Within DFT (r2SCAN), an O atom (bonded to 3 In and 1 Ga; to 2 In and 1 Ga without the defect; 2.83 Å from the defect) at interstitial H (charge -1; as H on metal; nearest metals In at 1.8 Å, In at 1.9 Å, Ga at 2.6 Å, Ga at 3.0 Å and Ga at 3.1 Å) in amorphous ternary oxide containing indium and gallium in a mole ratio of 1 to 2 (remark: such values missed their lab check; a learned potential made the glass; usually not the lowest form at this charge; includes a lasting rearrangement of the glass) is found to have a nuclear quadrupole coupling constant C_Q of ¹⁷O of 3.05 MHz and an asymmetry parameter of the nuclear quadrupole interaction of 0.42.
An O atom (bonded to 1 In and 2 Zn; 2.85 Å from the defect) at interstitial H (charge -1; as H on metal; nearest metals Zn at 1.6 Å, In at 1.8 Å, Zn at 2.3 Å, Zn at 3.3 Å and In at 3.4 Å) in amorphous ternary oxide containing indium and zinc in a mole ratio of 1 to 2 was studied in LAK on r2SCAN geometries (remark: such values missed their lab check; a learned potential made the glass; usually not the lowest form at this charge), where its nuclear quadrupole coupling constant C_Q of ¹⁷O equals 3.33 MHz.
Within LAK on r2SCAN geometries, an O atom (neighbours Zn at 1.99 Å (which has 4 O), In at 2.13 Å (5 O), In at 2.14 Å (5 O), In at 2.15 Å (5 O); 2.81 Å from the defect) at an O vacancy (charge +2; the missing O was bonded to 3 In and 1 Zn; nearest metals In at 2.0 Å, Zn at 2.2 Å, In at 2.4 Å, In at 2.5 Å and In at 3.5 Å) in amorphous ternary oxide containing indium and zinc in a mole ratio of 1 to 1 (remark: such values missed their lab check; a learned potential made the glass) is found to have a nuclear quadrupole coupling constant C_Q of ¹⁷O of 1.36 MHz and an asymmetry parameter of the nuclear quadrupole interaction of 0.63.
An O atom (bonded to 1 Ga and 3 Zn; 2.55 Å from the defect) at an O vacancy holding one H (charge +1; as H on metal; the missing O was bonded to 2 Ga and 1 Zn; nearest metals Zn at 1.9 Å, Ga at 2.0 Å, Ga at 2.4 Å, Zn at 3.2 Å and Ga at 3.3 Å) in amorphous Ga-Zn oxide (Ga:Zn = 1:2) was studied in LAK on r2SCAN geometries (remark: such values missed their lab check; a learned potential made the glass), where its nuclear quadrupole coupling constant C_Q of ¹⁷O equals 3.32 MHz.
Within HSE06 on r2SCAN geometries, an O atom (bonded to 1 In and 2 Zn; 2.59 Å from the defect) at interstitial H (charge -1; as H on metal; nearest metals Zn at 1.7 Å, In at 1.9 Å, Zn at 2.2 Å, In at 2.5 Å and Zn at 2.9 Å) in amorphous ternary oxide containing indium and zinc in a mole ratio of 1 to 3 (remark: such values missed their lab check; a learned potential made the glass; usually not the lowest form at this charge) is found to have a nuclear quadrupole coupling constant C_Q of ¹⁷O of 2.36 MHz.
An O atom (bonded to 2 In and 1 Ga at 1.90 to 2.13 Å) in non-crystalline In–Ga–Zn oxide with [In]:[Ga]:[Zn] = 3:2:1 (defect-free, melt-quenched sample 5) was studied in r2SCAN with semicore states (remark: such values missed their lab check; a learned potential made the glass), where its nuclear quadrupole coupling constant C_Q of ¹⁷O equals 5.11 MHz.
An O atom (bonded to 1 Ga and 2 Zn; 3.39 Å from the defect) at an O vacancy (charge 0; the missing O was bonded to 3 Ga; nearest metals Ga at 1.6 Å, Ga at 2.5 Å, Zn at 2.6 Å, Ga at 2.6 Å and Ga at 3.3 Å) in non-crystalline In–Ga–Zn oxide with [In]:[Ga]:[Zn] = 1:3:2 was studied in HSE06 on r2SCAN geometries (remark: such values missed their lab check; a learned potential made the glass), where its nuclear quadrupole coupling constant C_Q of ¹⁷O equals 5.64 MHz.
Within r2SCAN with semicore states, an O atom (bonded to 3 In and 1 Zn at 2.02 to 2.35 Å) in non-crystalline In–Ga–Zn oxide with [In]:[Ga]:[Zn] = 3:1:1 (defect-free, melt-quenched sample 6) (remark: such values missed their lab check; a learned potential made the glass) is found to have a nuclear quadrupole coupling constant C_Q of ¹⁷O of 1.78 MHz.